Calculated properties

With PBEsol, we obtain for SnHf6GeN2 (Amm2, #38) (superlattice period 1 + 1) an electronic density of states near the Fermi level (within about 0.4 eV) of 0.425 states/eV per atom.
With mBEEF, we obtain for Ir6NbTa (P-6m2, #187) (superlattice period 1 + 1) an electronic density of states near the Fermi level (within about 0.4 eV) of 0.353 states/eV per atom.
With SOGGA11-X, we obtain for Ba3STe2 (P-3m1) a computed energy band gap of 3.87 eV.
Calculations on ZrTiMn2Co2 (Imm2) (1 + 1 superlattice) with PET-OMat-S (machine-learned potential) yield a compression modulus of 139 GPa.
Calculations on IrCoNb2Si2 (P-4m2, #115) (superlattice period 1 + 1) with PET-OMat-S (machine-learned potential) yield a compression modulus of 186 GPa.
Calculations on CoMnN2 (P-4m2, #115) (superlattice period 4 + 4) with r2SCAN (remark: doubtful) yield a ΔE_f of -0.11 eV atom⁻¹.
With optB88-vdW, we obtain for hcp Pd an electronic density of states near the Fermi level (within about 0.4 eV) of 1.980 states/eV per atom.
Calculations on Ag2AuPt (P-3m1, #164) (superlattice period 3 + 3) with r2SCAN yield an electronic density of states near the Fermi level (within about 0.4 eV) of 0.337 states/eV per atom.
Calculations on Ga2ZnCu4Mn (P4/mmm, #123) with PBEsol yield a ΔE_f of -0.06 eV atom⁻¹.
With r2SCAN, we obtain for Ti4PtRh2 (R-3m, #166) an electronic density of states near the Fermi level (within about 0.4 eV) of 1.099 states/eV per atom.
Calculations on GaInSe3 (R3m, #160) with r²SCAN+D3(BJ) yield an electron effective mass m* of 0.13 m_0.
With PBEsol, we obtain for AlScAg2O4 (P2/m, #10) (superlattice period 1 + 1) an electron effective mass m* of 0.54 m_0.